Task: estimate the r2SCAN+D3(BJ) result for Br substituting for Te in skippenite (Bi2Se2Te) (R-3m) (1 in 7).
Answer: lattice parameter a 4.249 Å, unit-cell parameter c 29.84 Å, mean dopant-site bond length (CN = 6) 3.299 Å and ΔV_atom/V_atom 0.230 %